DFT results

PBEsol run on Tl4O3, sheet finished: VBM depth below vacuum = 4.6 eV